First-principles data

Formula  Space group  System  experiment  Theory  Formation energy from the elements [eV atom⁻¹]
HfAl3Si  P42/nmc  -  -  r²SCAN  -0.3
InZrSbO6  P2_1  -  -  r2SCAN+rVV10  -2.4
Hf2Ag3B3  Cmcm  -  -  r²SCAN  -0.6
Yb  Fm-3m  -  -  r²SCAN  0.0
SO  P2_1  -  -  r2SCAN+rVV10  -0.8
MgZrTe3  C2/m  -  -  r2SCAN+rVV10  -1.0
Mn3Co4Ge  I4/mmm  -  -  r²SCAN  -0.2
MnCu4C2S2  P-1  -  -  r2SCAN+rVV10  -0.2
CoPd2ZrO6  P-1  -  -  r²SCAN  -1.6
CuVF4  Cmmm  -  -  r2SCAN+U  -2.5
AlHTe  Pnnm  -  -  r2SCAN+rVV10  -0.3
Li7Nb2O8  P-1  -  -  r²SCAN  -2.5
Cu3VS3  P-1  -  -  r2SCAN+rVV10  -0.5
MgV3O8  P2_1/c  -  -  r2SCAN+U  -2.5
Cu2ZnMn(AsO4)2  P-1  -  -  r2SCAN+U  -1.4
Sr3LaScN4  P2_1/c  -  -  r2SCAN+rVV10  -1.2
NbSe  P21/m  -  -  r2SCAN+rVV10  -0.9
Fe4SnSe3S2  Cmcm  -  -  r2SCAN+rVV10  -0.4
NaSr4LaTi4V2N12  P4mm  -  -  PBEsol  -1.3
Cu3ScIr2O6  P6_3/mcm  -  -  r²SCAN  -1.2
Rh3SbTe5  P2_12_12_1  -  -  r2SCAN+rVV10  -0.5
BiTa2S7  P-1  -  -  r2SCAN+rVV10  -0.8
ramsdellite TiO2  Pnma  -  TiO2 (phase not stated): formation enthalpy -939.7 kJ/mol, or -3.246 eV/atom (298.15 K)  r²SCAN  -3.3
YPt7Al4  Immm  no spin  -  r²SCAN  -1.1